DFT results

1. Ca3Mg9Zn2 [Immm]: r2SCAN average Bader charge of Ca 1.27 e, average Bader charge of Mg 0.17 e, average Bader charge of Zn -2.69 e
2. Nd2O6Te [P2_12_12_1]: r2SCAN average Bader charge of Nd 2.28 e, average Bader charge of Te 3.42 e, average Bader charge of O -1.33 e
3. BiC2Hf4 [R-3m]: r2SCAN average Bader charge of Hf 1.37 e, average Bader charge of C -2.29 e, average Bader charge of Bi -0.89 e
4. CrCs2S4Ti [Fddd]: r²SCAN+rVV10 average Bader charge of Cs 0.83 e, average Bader charge of Cr 1.18 e, average Bader charge of Ti 1.74 e, average Bader charge of S -1.14 e
5. Cs2KTaTe4 [I-42m]: r²SCAN+rVV10 average Bader charge of Cs 0.77 e, average Bader charge of K 0.81 e, average Bader charge of Ta 1.48 e, average Bader charge of Te -0.96 e
6. Al2AuSc [Cmcm]: r2SCAN average Bader charge of Sc 1.51 e, average Bader charge of Au -3.01 e, average Bader charge of Al 0.75 e
7. Cl4Rb2Zn [Pnma]: r²SCAN+rVV10 average Bader charge of Rb 0.88 e, average Bader charge of Zn 1.15 e, average Bader charge of Cl -0.73 e
8. Bi3AsS6 [P21/m]: r²SCAN+rVV10 average Bader charge of Bi 1.35 e, average Bader charge of As 0.89 e, average Bader charge of S -0.82 e
9. BaCaCu2Ga2 [P-3m1]: r2SCAN average Bader charge of Ba 1.21 e, average Bader charge of Ca 1.35 e, average Bader charge of Cu -0.69 e, average Bader charge of Ga -0.59 e
10. MgV2Pt9 [P4/mmm]: r2SCAN average Bader charge of Mg 1.65 e, average Bader charge of V 1.43 e, average Bader charge of Pt -0.50 e
11. La3Cr2CmV2O12 [Pmm2]: r²SCAN+U average Bader charge of La 2.15 e, average Bader charge of Cr 1.85 e, average Bader charge of Cm 2.13 e, average Bader charge of V 1.94 e, average Bader charge of O -1.35 e
12. CaCo2Zn [R3m]: r2SCAN average Bader charge of Ca 1.39 e, average Bader charge of Co -0.53 e, average Bader charge of Zn -0.33 e
13. BaSnTeO6 [P-31c]: r2SCAN average Bader charge of Ba 1.72 e, average Bader charge of Sn 2.56 e, average Bader charge of Te 3.40 e, average Bader charge of O -1.28 e
14. NiIrGe [Pnma]: r2SCAN average Bader charge of Ni 0.17 e, average Bader charge of Ir -0.75 e, average Bader charge of Ge 0.57 e
15. C2TaTi2 [C2/c]: r2SCAN average Bader charge of Ti 1.48 e, average Bader charge of Ta 1.19 e, average Bader charge of C -2.08 e
16. Ag7Ba3Mg2 [R-3m]: r2SCAN average Bader charge of Ba 1.13 e, average Bader charge of Mg 1.39 e, average Bader charge of Ag -0.88 e
17. Ag3CuF8Na3 [C2/m]: r²SCAN+U average Bader charge of Na 0.90 e, average Bader charge of Ag 0.75 e, average Bader charge of Cu 1.40 e, average Bader charge of F -0.79 e
18. Hf5In2 [C2/m]: r2SCAN average Bader charge of Hf 0.43 e, average Bader charge of In -0.99 e
19. Pa2S6Sr [P-31m]: r²SCAN+rVV10 average Bader charge of Sr 1.61 e, average Bader charge of Pa 2.37 e, average Bader charge of S -1.06 e
20. Ba2O6RhSb [Fm-3m]: r2SCAN average Bader charge of Ba 1.59 e, average Bader charge of Rh 1.43 e, average Bader charge of Sb 3.07 e, average Bader charge of O -1.28 e
21. CuNiSn [P4_2/mmc]: r2SCAN average Bader charge of Ni -0.34 e, average Bader charge of Cu -0.06 e, average Bader charge of Sn 0.40 e
22. BaSr3Zr4O12 [Pm]: r2SCAN average Bader charge of Ba 1.55 e, average Bader charge of Sr 1.62 e, average Bader charge of Zr 2.65 e, average Bader charge of O -1.42 e
23. F7GeLi3 [Cm]: r2SCAN average Bader charge of Li 0.92 e, average Bader charge of Ge 2.82 e, average Bader charge of F -0.80 e
24. ScMgIr4Ga2 [P4/mmm]: r2SCAN average Bader charge of Sc 1.61 e, average Bader charge of Mg 1.63 e, average Bader charge of Ir -1.17 e, average Bader charge of Ga 0.73 e